At the HSE06 ΔSCF on r2SCAN+rVV10 geometries level, a C atom (in C2H6Al; bonded to 3 H and Al; one of 2 alike) of the adsorbed product of the step O-H* + AlMe3 → O-AlMe2* + CH4 on Si0.5Ge0.5(100) with Si–OH and Ge–H on every dimer, alternating sides along the dimer row (adsorbate coverage of 0.82 per nm²) (remark: not checked against measurements; one random arrangement of the alloy; the product may have lower forms) shows a core-level C 1s binding-energy shift (relative to C bonded to 3 H and Al in gaseous AlMe3) of -0.83 eV.